Computed values

Formula; Symmetry; Case; Method; z component of the instantaneous local moment in frontier-band DMFT [μB]
perovskite YVO₃; Pnma; bands: r2scan, kelvin: 600; r²SCAN+DMFT on the frontier bands at 600 K; 1.99
CaNiSi₂O₆ clinopyroxene; -; bands: r2scan, kelvin: 600; r²SCAN+DMFT on the frontier bands at 600 K; 2